Si2CN4 in Aea2, interstitial Pd
functional: r2SCAN with HSE06 band edges
remark: a lower state may be missing
highest stable defect charge state: 2 e
lowest value of q among the stable charge states: -2 e

the gas-phase dissociative electron attachment e⁻ + La(NCO)3 → La(NCO)2 + NCO⁻
functional: ωB97M-V//ωB97X-D3(BJ)
remark: not checked against measurements
thermochemical threshold Eth(0 K): 1.80 eV

Si2Cl6 on GaN(0001), top Ga atoms three-quarters NH2-terminated and one-quarter NH3-terminated, associative (non-dissociative) adsorption at 0.95 nm⁻²
functional: r2SCAN+rVV10
remark: not checked against measurements; the slab has an unscreened polarization field; at best metastable, as a reacted form is lower in r2SCAN+rVV10
binding energy to the surface (negative if bound): -0.52 eV

an O vacancy with added N near the interface of amorphous Al2O3 on amorphous InGa3Zn2O8, 1.1 Å into the amorphous InGa3Zn2O8 from interface 1
functional: HSE06 hybrid DFT
remark: one site in one model; a lower structure may be missing; the passivant doesn't stay bonded at the defect; includes a wider rearrangement of the stack; an unsure charge correction; not checked against measurements
N binding energy with EF at the valence band edge of a-InGa3Zn2O8 (free-atom reference, positive = bound): 7.47 eV